First-principles data

Crystal & Case & Method & Remark & Result \\
\hline
hydrogenated amorphous silicon (a-Si:H) containing 10% hydrogen (H$_{12}$Si$_{108}$ supercell) & reaction Si-Si + HCl → Si-Cl + H-Si of one molecule with one Si-Si bond, representative site, bond length 2.41 Å, first shell of attacked Si: 4 Si, first shell of leaving Si: 4 Si at 90°, 107°, 118° to the bond & rev-vdW-DF2 on r2SCAN+rVV10 geometries & barely checked against measurements; a learned potential made the glass; other bonds change too; some cells of the glass have a lower form; probably about 0.2 eV too low, to judge by coupled cluster on molecules; the highest of 2 saddles & reaction barrier measured from the free molecule and the empty glass 0.35 eV \\
borophosphosilicate glass with three B and two P to 14 Si (modelled as Si28B6P4O75) & reaction Si-O + HCl → Si-Cl + H-O of one molecule with one Si-O bond, at one 1.6 Å bond picked for a low product, with the attacked Si bonded to 4 O, and the leaving O to 1 B and 1 Si at an angle of 140° to the bond & rev-vdW-DF2 on r2SCAN+rVV10 geometries & barely checked against measurements; the glass is a bond-switching model; probably about 0.2 eV too low, to judge by coupled cluster on molecules & reaction barrier measured from the free molecule and the empty glass 1.42 eV; E$_{TS}$ − E(lowest state of the molecule beside the bond) 1.72 eV \\
dimer-reconstructed Si(100)-(2×1) surface with each dimer atom capped by one I & etch step (*Si)2(*SiI)SiI + Br(g) → (*Si)2SiIBr + *SiI• (Br• breaking the Si-Si dimer bond), 1.18 nm² surface cell & HSE06-D3(BJ)//r2SCAN+rVV10 with a ωB97M-V cluster correction & r2SCAN+rVV10 missed its lab check on barriers; includes the strain of a crowded layer; semilocal DFT tends to lower or remove radicals' barriers; without the halogen atom's spin-orbit coupling & transition-state energy relative to the separated reactants 0.47 eV \\
amorphous SiO$_2$ (4.1 F nm⁻²) & etch step (*O)2SiF2 + CF3(g) → (*O)SiF2• + *OCF3 (CF3• breaking the Si-O back bond, from the O side; once the site has reacted with 1 HF), one Si at the site coordinated before the step to F at 1.56 and 1.57 Å and O at 1.60 and 1.60 Å, 1.45 nm² simulation cell & rev-vdW-DF2//r2SCAN+rVV10 & r2SCAN+rVV10 missed its lab check on barriers; a structure isn't fully relaxed; one patch of a glass that a learned potential made; one site of one small amorphous model; semilocal DFT tends to lower or remove radicals' barriers; the surface is metastable, as it has a lower form & transition-state energy relative to the separated reactants 3.03 eV \\
amorphous ZnSnO3 & reaction Sn-O + H2O → Sn-OH + H-O of one molecule with one Sn-O bond, at one 2.02 Å bond picked for a low transition state, with the attacked Sn bonded to 5 O, and the leaving O to 1 Zn and 2 Sn at angles of 117° and 141° to the bond & r2SCAN on r2SCAN+rVV10 geometries & barely checked against measurements; a learned potential made the glass; other bonds change too; probably about 0.2 eV too low, to judge by coupled cluster on molecules; the search is unsure in glasses with a metal; the energy may include a settling of the glass & reaction barrier measured from the free molecule and the empty glass 0.56 eV \\
amorphous-phase GeS$_2$ & reaction S-S + HCl → S-Cl + H-S of one molecule with one S-S bond, 2-bond average, typical sites & rev-vdW-DF2 on r2SCAN+rVV10 geometries & barely checked against measurements; a learned potential made the glass; probably about 0.2 eV too low, to judge by coupled cluster on molecules; many such bonds gave no path; the molecule may have easier ways to react & reaction barrier measured from the free molecule and the empty glass 1.31 eV; E$_{TS}$ − E(lowest state of the molecule beside the bond) 1.54 eV \\
amorphous As2Se3 & reaction Se-Se + HCl → Se-Cl + H-Se of one molecule with one Se-Se bond, at one 2.33 Å bond picked as typical, with the attacked Se bonded to 1 Se and 1 As, and the leaving Se to 1 Se and 1 As at an angle of 108° to the bond & rev-vdW-DF2 on r2SCAN+rVV10 geometries & barely checked against measurements; a learned potential made the glass; probably about 0.2 eV too low, to judge by coupled cluster on molecules; the highest of 2 saddles; a higher saddle may lie on the way & reaction barrier measured from the free molecule and the empty glass 0.74 eV; E$_{TS}$ − E(lowest state of the molecule beside the bond) 1.06 eV \\
clean bixbyite In$_2$O$_3$(111) & ligand transfer O* + SOF2 → O-SOF* + F*, which hands F to a top In atom (originally bonded to 5 O), 1.78 nm² surface cell & RPBE//r2SCAN+rVV10 & not checked against measurements; a higher saddle may lie on the way & transition-state energy relative to the separated reactants 0.95 eV; backward reaction barrier 0.65 eV \\
amorphous-phase Si$_4$O$_5$N$_2$ & reaction Si-N + H2 → Si-H + H-N of one molecule with one Si-N bond, one typical site, r(Si–N) = 1.73 Å, CN of attacked Si = 2 O + 2 N, CN of leaving N = 3 Si, θ(Si–N–Si) = 131°, 131° from the reacting bond & PBE0-D3(BJ) on r2SCAN+rVV10 geometries & barely checked against measurements; a learned potential made the glass; probably about 0.2 eV too low, to judge by coupled cluster on molecules; the attacked bond doesn't fully break; a higher saddle may lie on the way & reaction barrier measured from the free molecule and the empty glass 2.47 eV; E$_{TS}$ − E(lowest state of the molecule beside the bond) 2.62 eV \\
adsorbate-free rutile-type TiO$_2$(110) & ligand transfer O* + MoF6 → O-MoF5* + F*, which hands F to a top Ti atom (originally bonded to 5 O), 1.15 nm² surface cell & rev-vdW-DF2//r2SCAN+rVV10 & not checked against measurements; a barrierless path may exist; sensitive to the slab's thickness & transition-state energy relative to the separated reactants -0.11 eV; backward reaction barrier 1.40 eV \\
amorphous-phase Y$_2$Si$_2$O$_7$ & reaction Si-O + NH3 → Si-NH2 + H-O of one molecule with one Si-O bond, one typical bond, r = 1.67 Å, θ(Si–O–Si) = 123°, nearest neighbors of attacked Si: 4 O, of leaving O: 2 Si & PBE0-D3(BJ) on r2SCAN+rVV10 geometries & barely checked against measurements; a learned potential made the glass; other bonds change too; probably about 0.2 eV too low, to judge by coupled cluster on molecules; the search is unsure in glasses with a metal & reaction barrier measured from the free molecule and the empty glass 2.60 eV \\
organosilicate glass (SiCOH) with 25% of the bridging O atoms replaced by CH$_2$ (Si$_{32}$C$_{16}$O$_{48}$H$_{32}$ supercell) & reaction Si-O + CH3OH → Si-OCH3 + H-O of one molecule with one Si-O bond, one bond chosen as representative, 1.62 Å long, coordination 3 O + 1 C at the attacked Si and 2 Si at the leaving O, angle at that O 143° & r2SCAN+rVV10 & barely checked against measurements; the glass is a bond-switching model; probably about 0.2 eV too low, to judge by coupled cluster on molecules; a higher saddle may lie on the way & reaction barrier measured from the free molecule and the empty glass 1.68 eV; E$_{TS}$ − E(lowest state of the molecule beside the bond) 2.28 eV \\
amorphous-phase ZrSiO$_4$ & reaction Si-O + H2 → Si-H + H-O of one molecule with one Si-O bond, single site chosen for a low-energy product: bond length 1.67 Å, Si under attack bound to 4 O, departing O bound to 1 Si and 2 Zr with angles of 98° and 105° to that bond & rev-vdW-DF2 on r2SCAN+rVV10 geometries & barely checked against measurements; a learned potential made the glass; probably about 0.2 eV too low, to judge by coupled cluster on molecules; the search is unsure in glasses with a metal & reaction barrier measured from the free molecule and the empty glass 1.70 eV; E$_{TS}$ − E(lowest state of the molecule beside the bond) 1.73 eV \\
porous organosilicate glass (SiCOH) with two methyl groups to three Si (modelled as Si27C18O45H54) & reaction Si-O + H2S → Si-SH + H-O of one molecule with one Si-O bond, at one 1.61 Å bond picked as typical, with the attacked Si bonded to 4 O, and the leaving O to 2 Si at an angle of 149° to the bond & PBE0-D3(BJ) on r2SCAN+rVV10 geometries & barely checked against measurements; the glass is a bond-switching model; probably about 0.2 eV too low, to judge by coupled cluster on molecules & reaction barrier measured from the free molecule and the empty glass 1.84 eV; E$_{TS}$ − E(lowest state of the molecule beside the bond) 2.29 eV \\
organosilicate glass (SiCOH) with CH3/Si = 1/3 (Si$_{30}$C$_{10}$O$_{55}$H$_{30}$ model) & reaction Si-CH3 + HBr → Si-Br + CH4 of one molecule with one Si-CH3 bond, scissile bond of 1.83 Å chosen to give a low-energy transition structure, attacked Si center bearing 3 O and 1 C, departing C bearing 3 H and 1 Si, angled 110°, 110° and 112° from that bond & rev-vdW-DF2 on r2SCAN+rVV10 geometries & barely checked against measurements; the glass is a bond-switching model; probably about 0.2 eV too low, to judge by coupled cluster on molecules & reaction barrier measured from the free molecule and the empty glass 1.39 eV; E$_{TS}$ − E(lowest state of the molecule beside the bond) 1.59 eV \\
amorphous silicon oxycarbide with 9% C and no H (modelled as Si42C10O64) & reaction Si-O + CH3OH → Si-OCH3 + H-O of one molecule with one Si-O bond, at one 1.66 Å bond picked as typical, with the attacked Si bonded to 3 O and 1 C, and the leaving O to 2 Si at an angle of 129° to the bond & r2SCAN+rVV10 & barely checked against measurements; the glass is a bond-switching model; probably about 0.2 eV too low, to judge by coupled cluster on molecules & reaction barrier measured from the free molecule and the empty glass 1.69 eV; E$_{TS}$ − E(lowest state of the molecule beside the bond) 2.35 eV \\
bare Ge(100) with asymmetric dimers in a p(2×2) arrangement & reaction Ti(NMe2)4 → Ti(NMe2)3* + NMe2* (dissociative adsorption), 1.28 nm² surface cell & r2SCAN+rVV10 & this method missed its lab check on barriers; a higher saddle may lie on the way; the saddle covers only a later part of the step & transition-state energy relative to the separated reactants -1.49 eV \\
amorphous ZrO2 & reaction Zr-O + HBr → Zr-Br + H-O of one molecule with one Zr-O bond, lowest found in a search over such bonds & r2SCAN+rVV10 & barely checked against measurements; a learned potential made the glass; probably about 0.2 eV too low, to judge by coupled cluster on molecules; the search is unsure in glasses with a metal; the molecule may have easier ways to react & reaction barrier measured from the free molecule and the empty glass 1.22 eV \\
phosphosilicate glass with one P to eight Si (modelled as Si32P4O74) & reaction Si-O + H2S → Si-SH + H-O of one molecule with one Si-O bond, at one 1.63 Å bond picked for a low product, with the attacked Si bonded to 4 O, and the leaving O to 2 Si at an angle of 137° to the bond & PBE0-D3(BJ) on r2SCAN+rVV10 geometries & barely checked against measurements; the glass is a bond-switching model; probably about 0.2 eV too low, to judge by coupled cluster on molecules & reaction barrier measured from the free molecule and the empty glass 2.69 eV; E$_{TS}$ − E(lowest state of the molecule beside the bond) 3.17 eV \\
hydrogenated amorphous silicon carbide (SiC:H) with 42% H (modelled as Si40C44H60) & reaction Si-C + H2S → Si-SH + H-C of one molecule with one Si-C bond, at one 1.89 Å bond picked for a low product, with the attacked Si bonded to 4 C, and the leaving C to 1 H and 3 Si at angles of 84°, 113° and 116° to the bond & PBE0-D3(BJ) on r2SCAN+rVV10 geometries & barely checked against measurements; the glass is a bond-switching model; probably about 0.2 eV too low, to judge by coupled cluster on molecules; the highest of 2 saddles & reaction barrier measured from the free molecule and the empty glass 1.79 eV; E$_{TS}$ − E(lowest state of the molecule beside the bond) 1.79 eV \\
amorphous CaMgSi2O6 & reaction Ca-O + NH3 → Ca-NH2 + H-O of one molecule with one Ca-O bond, at one 2.36 Å bond picked as typical, with the attacked Ca bonded to 6 O, and the leaving O to 1 Si, 1 Mg and 1 Ca at angles of 104° and 129° to the bond & PBE0-D3(BJ) on r2SCAN+rVV10 geometries & barely checked against measurements; a learned potential made the glass; other bonds change too; probably about 0.2 eV too low, to judge by coupled cluster on molecules; the search is unsure in glasses with a metal; the attacked bond doesn't fully break & reaction barrier measured from the free molecule and the empty glass 1.95 eV \\
SiOCN glass (H atomic fraction 11%, model stoichiometry Si$_{40}$O$_{40}$N$_{18}$C$_{10}$H$_{14}$) & reaction Si-C + HCl → Si-Cl + H-C of one molecule with one Si-C bond, reaction at Si having 2 Si–O and 2 Si–C bonds, cleaving a representative 2.02 Å bond to C that is 4-fold coordinated by Si at 100°, 110° and 122° to the cleaved bond & PBE0-D3(BJ) on r2SCAN+rVV10 geometries & barely checked against measurements; the glass is a bond-switching model; other bonds change too; probably about 0.2 eV too low, to judge by coupled cluster on molecules; the highest of 2 saddles & reaction barrier measured from the free molecule and the empty glass 1.63 eV; E$_{TS}$ − E(lowest state of the molecule beside the bond) 2.07 eV \\
amorphous-phase HfAl$_2$O$_5$ & reaction Hf-O + H2 → Hf-H + H-O of one molecule with one Hf-O bond, lowest among the bonds of this kind examined & PBE0-D3(BJ) on r2SCAN+rVV10 geometries & barely checked against measurements; a learned potential made the glass; probably about 0.2 eV too low, to judge by coupled cluster on molecules; the search is unsure in glasses with a metal; the attacked bond doesn't fully break & reaction barrier measured from the free molecule and the empty glass 1.19 eV \\
amorphous-phase Zr$_2$Al$_2$O$_7$ & reaction Zr-O + H2 → Zr-H + H-O of one molecule with one Zr-O bond, attack on the Zr of an ZrO7 unit at one 2.23 Å bond chosen for a low saddle point, leaving O shared by 3 Zr at 87° and 146° to that bond & PBE0-D3(BJ) on r2SCAN+rVV10 geometries & barely checked against measurements; a learned potential made the glass; other bonds change too; probably about 0.2 eV too low, to judge by coupled cluster on molecules; the search is unsure in glasses with a metal & reaction barrier measured from the free molecule and the empty glass 0.92 eV; E$_{TS}$ − E(lowest state of the molecule beside the bond) 0.39 eV \\
amorphous LaAlO3 & reaction La-O + H2 → La-H + H-O of one molecule with one La-O bond, mean over 3 typical bonds & r2SCAN on r2SCAN+rVV10 geometries & barely checked against measurements; a learned potential made the glass; probably about 0.2 eV too low, to judge by coupled cluster on molecules; the search is unsure in glasses with a metal; at some sites the attacked bond doesn't fully break; at some sites it includes a lasting rearrangement of the glass & reaction barrier measured from the free molecule and the empty glass 2.02 eV \\
amorphous-phase HfSiO$_4$ & reaction Si-O + H2S → Si-SH + H-O of one molecule with one Si-O bond, attack at Si with 4 O nearest neighbors, breaking a typical 1.66 Å bond to O, which has 1 Si and 2 Hf neighbors and bond angles of 100° and 101° with that bond & PBE0-D3(BJ) on r2SCAN+rVV10 geometries & barely checked against measurements; a learned potential made the glass; probably about 0.2 eV too low, to judge by coupled cluster on molecules; the search is unsure in glasses with a metal; leaves out any barrier to the bond's final parting; a higher saddle may lie on the way & reaction barrier measured from the free molecule and the empty glass 1.90 eV; E$_{TS}$ − E(lowest state of the molecule beside the bond) 1.92 eV \\
amorphous-phase Ta$_2$O$_5$ & reaction Ta-O + H2S → Ta-SH + H-O of one molecule with one Ta-O bond, 2-bond average, typical sites & PBE0-D3(BJ) on r2SCAN+rVV10 geometries & barely checked against measurements; a learned potential made the glass; probably about 0.2 eV too low, to judge by coupled cluster on molecules; the search is unsure in glasses with a metal; many such bonds gave no path; the molecule may have easier ways to react; at some sites the attacked bond doesn't fully break & reaction barrier measured from the free molecule and the empty glass 2.32 eV \\
hydroxylated monoclinic HfO$_2$(-111) with 2.3 terminal and 2.3 bridging OH/nm² & reaction O-H* + WCl5 → O-WCl4* + HCl (first ligand exchange), 1.31 nm² surface cell & r2SCAN+rVV10 & this method missed its lab check on barriers; a higher saddle may lie on the way & transition-state energy relative to the separated reactants -1.84 eV; reverse activation barrier measured from the adsorbed final state 1.21 eV \\
amorphous-phase GeSe & reaction Ge-Se + HCl → Ge-Cl + H-Se of one molecule with one Ge-Se bond, one site chosen for a low TS energy: bond length 2.41 Å, Ge under attack bound to 1 Se and 3 Ge, departing Se bound to 2 Ge, ∠Ge–Se–Ge = 113° & rev-vdW-DF2 on r2SCAN+rVV10 geometries & barely checked against measurements; a learned potential made the glass; probably about 0.2 eV too low, to judge by coupled cluster on molecules; the attacked bond doesn't fully break & reaction barrier measured from the free molecule and the empty glass 0.13 eV; E$_{TS}$ − E(lowest state of the molecule beside the bond) 0.69 eV \\
amorphous-phase GeSe$_2$ & reaction Se-Se + CH3OH → Se-OCH3 + H-Se of one molecule with one Se-Se bond, at one 2.36 Å bond picked for a low transition state, with the attacked Se bonded to 1 Ge and 1 Se, and the leaving Se to 1 Se and 1 Ge at an angle of 101° to the bond & rev-vdW-DF2 on r2SCAN+rVV10 geometries & barely checked against measurements; a learned potential made the glass; probably about 0.2 eV too low, to judge by coupled cluster on molecules; a higher saddle may lie on the way & reaction barrier measured from the free molecule and the empty glass 1.24 eV; E$_{TS}$ − E(lowest state of the molecule beside the bond) 1.57 eV \\
amorphous-phase Y$_2$O$_3$ & reaction Y-O + NH3 → Y-NH2 + H-O of one molecule with one Y-O bond, for a single typical 2.16 Å bond, target Y 6-fold coordinated by O, leaving O 4-fold by Y at 87°, 100° and 105° to the bond & PBE0-D3(BJ) on r2SCAN+rVV10 geometries & barely checked against measurements; a learned potential made the glass; other bonds change too; probably about 0.2 eV too low, to judge by coupled cluster on molecules; the search is unsure in glasses with a metal; the attacked bond doesn't fully break; includes a lasting rearrangement of the glass & reaction barrier measured from the free molecule and the empty glass 1.68 eV \\
amorphous-phase TiSi$_2$O$_6$ & reaction Si-O + NH3 → Si-NH2 + H-O of one molecule with one Si-O bond, one typical bond, r = 1.61 Å, θ(Si–O–Si) = 134°, nearest neighbors of attacked Si: 4 O, of leaving O: 2 Si & r2SCAN+rVV10 & barely checked against measurements; a learned potential made the glass; other bonds change too; probably about 0.2 eV too low, to judge by coupled cluster on molecules; the search is unsure in glasses with a metal; the attacked bond doesn't fully break; counted from a lower form of the glass & reaction barrier measured from the free molecule and the empty glass 1.76 eV \\